Calculated properties

Task: estimate the PET-MAD-S 1.6+D3(BJ) (machine-learned potential) result for In$_{2}$GaAlP$_{4}$ (space group R3m) (-1.2% axial strain in the [11$\bar{2}$0] direction).
Answer: strain energy per atom 1.006 meV per atom and uniaxial stress (tension positive) -1.201 GPa